Calculated properties

With r2SCAN+rVV10, we obtain for the nickel cobalt manganese sulfide NiCoMnS3 (P2_1/m, #11) a mean Bader atomic volume of nickel of 11.0 Å^3, a mean Bader atomic volume of cobalt of 11.0 Å^3, a mean Bader atomic volume of manganese of 10.1 Å^3 and a mean Bader atomic volume of sulfur of 22.9 Å^3. Calculations on intermetallic MnPt6In (P4/mmm, #123) with r²SCAN yield a mean Bader atomic volume of manganese of 9.6 Å^3, a mean Bader atomic volume of platinum of 17.0 Å^3 and a mean Bader atomic volume of indium of 12.7 Å^3. Calculations on Rb4PdAs2S8 (P-1, #2) with r2SCAN+rVV10 yield a mean Bader atomic volume of rubidium of 28.2 Å^3, a mean Bader atomic volume of palladium of 19.7 Å^3, a mean Bader atomic volume of arsenic of 14.6 Å^3 and a mean Bader atomic volume of sulfur of 32.8 Å^3. Calculations on AgBi2SbTe4 (P2/m, #10) with r2SCAN+rVV10 yield a mean Bader atomic volume of silver of 22.0 Å^3, a mean Bader atomic volume of bismuth of 28.7 Å^3, a mean Bader atomic volume of antimony of 27.4 Å^3 and a mean Bader atomic volume of tellurium of 34.2 Å^3. Calculations on Sr2Ag4InGe3 (P-4m2) with r²SCAN yield a mean Bader atomic volume of strontium of 19.7 Å^3, a mean Bader atomic volume of silver of 22.9 Å^3, a mean Bader atomic volume of indium of 23.5 Å^3 and a mean Bader atomic volume of germanium of 23.5 Å^3. With r²SCAN, we obtain for the barium bismuth tantalum oxide Ba2BiTaO6 (C2/m, #12) a mean Bader atomic volume of barium of 23.3 Å^3, a mean Bader atomic volume of bismuth of 16.8 Å^3, a mean Bader atomic volume of tantalum of 9.0 Å^3 and a mean Bader atomic volume of oxygen of 14.2 Å^3. Calculations on KEu(NH2)3 (P2_1/c, #14) with r²SCAN yield a mean Bader atomic volume of potassium of 21.5 Å^3, a mean Bader atomic volume of europium of 19.6 Å^3, a mean Bader atomic volume of nitrogen of 19.2 Å^3 and a mean Bader atomic volume of hydrogen of 5.7 Å^3. With r²SCAN, we obtain for Ba2Au3Ga5 (Ibam) a mean Bader atomic volume of barium of 25.5 Å^3, a mean Bader atomic volume of gold of 27.1 Å^3 and a mean Bader atomic volume of gallium of 18.8 Å^3. Calculations on Li4Co2OF7 (Pc) with r2SCAN+U yield a mean Bader atomic volume of lithium of 3.0 Å^3, a mean Bader atomic volume of cobalt of 8.3 Å^3, a mean Bader atomic volume of oxygen of 14.7 Å^3 and a mean Bader atomic volume of fluorine of 14.3 Å^3. Calculations on the actinium rhodium ruthenium oxide AcRhRuO6 (P312, #149) with r²SCAN yield a mean Bader atomic volume of rhodium of 11.1 Å^3, a mean Bader atomic volume of actinium of 22.5 Å^3, a mean Bader atomic volume of ruthenium of 9.9 Å^3 and a mean Bader atomic volume of oxygen of 13.7 Å^3. Calculations on the titanium manganese gallium carbide Ti2Mn4Ga3C3 (C2/c, #15) with r²SCAN yield a mean Bader atomic volume of titanium of 9.4 Å^3, a mean Bader atomic volume of manganese of 10.2 Å^3, a mean Bader atomic volume of gallium of 17.6 Å^3 and a mean Bader atomic volume of carbon of 10.6 Å^3. With r²SCAN, we obtain for intermetallic CaYAl4 (F-43m, #216) a mean Bader atomic volume of calcium of 14.0 Å^3, a mean Bader atomic volume of yttrium of 17.9 Å^3 and a mean Bader atomic volume of aluminum of 22.9 Å^3. Calculations on intermetallic Sr2Au5Ga3 (Ibam, #72) with r²SCAN yield a mean Bader atomic volume of strontium of 18.7 Å^3, a mean Bader atomic volume of gold of 26.2 Å^3 and a mean Bader atomic volume of gallium of 16.1 Å^3. Calculations on intermetallic NiPd14Ag (Amm2, #38) with r²SCAN yield a mean Bader atomic volume of nickel of 11.6 Å^3, a mean Bader atomic volume of palladium of 15.2 Å^3 and a mean Bader atomic volume of silver of 14.7 Å^3. Calculations on intermetallic YZrZn4 (Pmmm, #47) with r²SCAN yield a mean Bader atomic volume of yttrium of 15.8 Å^3, a mean Bader atomic volume of zirconium of 16.6 Å^3 and a mean Bader atomic volume of zinc of 19.4 Å^3. With r2SCAN+rVV10, we obtain for C22H24CuN14O6 (P-1) a mean Bader atomic volume of copper of 11.9 Å^3, a mean Bader atomic volume of carbon of 8.6 Å^3, a mean Bader atomic volume of oxygen of 17.3 Å^3, a mean Bader atomic volume of nitrogen of 13.6 Å^3 and a mean Bader atomic volume of hydrogen of 5.3 Å^3. Calculations on the zirconium molybdenum silicide ZrMoSi (Pnma, #62) with r²SCAN yield a mean Bader atomic volume of zirconium of 14.2 Å^3, a mean Bader atomic volume of molybdenum of 17.9 Å^3 and a mean Bader atomic volume of silicon of 18.5 Å^3. With r2SCAN+rVV10, we obtain for the cesium potassium mercury chloride Cs2KHgCl5 (Cmc2_1, #36) a mean Bader atomic volume of cesium of 37.6 Å^3, a mean Bader atomic volume of potassium of 21.4 Å^3, a mean Bader atomic volume of mercury of 23.0 Å^3 and a mean Bader atomic volume of chlorine of 34.8 Å^3. Calculations on the potassium magnesium uranium bromide KMgUBr6 (P-31c, #163) with r2SCAN+U yield a mean Bader atomic volume of potassium of 23.2 Å^3, a mean Bader atomic volume of magnesium of 6.1 Å^3, a mean Bader atomic volume of uranium of 23.1 Å^3 and a mean Bader atomic volume of bromine of 43.5 Å^3. With r²SCAN, we obtain for the rhenium cobalt phosphide Re5Co2P12 (Pnnm, #58) a mean Bader atomic volume of rhenium of 14.4 Å^3, a mean Bader atomic volume of cobalt of 9.7 Å^3 and a mean Bader atomic volume of phosphorus of 14.8 Å^3. Calculations on Cr3Mn2N (P41) with r²SCAN yield a mean Bader atomic volume of chromium of 11.3 Å^3, a mean Bader atomic volume of manganese of 14.2 Å^3 and a mean Bader atomic volume of nitrogen of 10.0 Å^3. With r²SCAN, we obtain for CaCd3O4 (Cmmm) a mean Bader atomic volume of calcium of 11.1 Å^3, a mean Bader atomic volume of cadmium of 14.2 Å^3 and a mean Bader atomic volume of oxygen of 12.9 Å^3. With r²SCAN, we obtain for the scandium nickel iridium germanide Sc2Ni3IrGe4 (P-4m2, #115) a mean Bader atomic volume of scandium of 11.5 Å^3, a mean Bader atomic volume of nickel of 14.1 Å^3, a mean Bader atomic volume of iridium of 21.1 Å^3 and a mean Bader atomic volume of germanium of 16.3 Å^3. Calculations on Hf2ZrPdCu2Al3 (Amm2, #38) with r²SCAN yield a mean Bader atomic volume of hafnium of 15.1 Å^3, a mean Bader atomic volume of zirconium of 14.9 Å^3, a mean Bader atomic volume of palladium of 28.4 Å^3, a mean Bader atomic volume of copper of 22.4 Å^3 and a mean Bader atomic volume of aluminum of 10.4 Å^3. Calculations on the barium samarium indium telluride Ba2SmInTe5 (Cmc2_1, #36) with r2SCAN+rVV10 yield a mean Bader atomic volume of barium of 28.7 Å^3, a mean Bader atomic volume of samarium of 20.3 Å^3, a mean Bader atomic volume of indium of 23.3 Å^3 and a mean Bader atomic volume of tellurium of 45.7 Å^3. Calculations on Mg3WN3 (Cmcm) with r²SCAN yield a mean Bader atomic volume of magnesium of 4.9 Å^3, a mean Bader atomic volume of tungsten of 19.5 Å^3 and a mean Bader atomic volume of nitrogen of 15.4 Å^3. Calculations on KScGeCl6 (P-31c, #163) with r2SCAN+rVV10 yield a mean Bader atomic volume of potassium of 21.5 Å^3, a mean Bader atomic volume of scandium of 9.7 Å^3, a mean Bader atomic volume of germanium of 16.1 Å^3 and a mean Bader atomic volume of chlorine of 33.6 Å^3. Calculations on intermetallic Sc2Zr3Sn4 (P2_1/c, #14) with r²SCAN yield a mean Bader atomic volume of scandium of 13.7 Å^3, a mean Bader atomic volume of zirconium of 17.5 Å^3 and a mean Bader atomic volume of tin of 32.8 Å^3. With r²SCAN, we obtain for ZnGe2P (Pmm2, #25) a mean Bader atomic volume of zinc of 16.4 Å^3, a mean Bader atomic volume of germanium of 21.8 Å^3 and a mean Bader atomic volume of phosphorus of 24.0 Å^3. With r²SCAN, we obtain for B1 InAs a mean Bader atomic volume of indium of 19.4 Å^3 and a mean Bader atomic volume of arsenic of 26.5 Å^3. With r²SCAN, we obtain for the silver tantalum oxide Ag3TaO4 (C2/c, #15) a mean Bader atomic volume of silver of 18.8 Å^3, a mean Bader atomic volume of tantalum of 11.5 Å^3 and a mean Bader atomic volume of oxygen of 14.0 Å^3. With r²SCAN, we obtain for Ra2GdSbO6 (Fm-3m, #225) a mean Bader atomic volume of radium of 25.6 Å^3, a mean Bader atomic volume of gadolinium of 13.9 Å^3, a mean Bader atomic volume of antimony of 8.9 Å^3 and a mean Bader atomic volume of oxygen of 14.0 Å^3.